First-principles data

KAc5Se8 (I-4) was studied in r2SCAN+rVV10, where its mean Bader charge on potassium atoms equals 0.78 e, its mean Bader charge on actinium atoms equals 1.99 e and its mean Bader charge on selenium atoms equals -1.34 e.
Sr$_2$Rh$_4$GeBi$_3$ (P$\bar{4}$m2) was studied in r2SCAN, where its Rh–Bi nearest-neighbor distance equals 2.62 Å, its Rh–Ge nearest-neighbor distance equals 2.62 Å and its Sr–Ge nearest-neighbor distance equals 3.49 Å.
K$_2$PdBr$_4$ (P4/mmm) was studied in r2SCAN+rVV10, where its rate of change of the band gap with pressure equals -96.4 meV/GPa, its calculated V(dE_g/dV) equals 1.44 eV, its calculated logarithmic volume derivative of the minimum direct bandgap equals 1.34 eV and its bulk modulus (K) equals 14.9 GPa.
Within r2SCAN, SrLa$_2$Rh$_4$As$_4$ (Pmmm) is found to have a La 5d electron count per atom (filled states) of 2.0, a mean energy of the filled lanthanum 5d states measured from the Fermi level of -2.74 eV, a La 4f electron count per atom (filled states) of 0.2, a mean energy of the filled lanthanum 4f states measured from the Fermi level of -1.80 eV, a Rh 4d electron count per atom (filled states) of 8.4 and a mean energy of the filled rhodium 4d states measured from the Fermi level of -2.43 eV.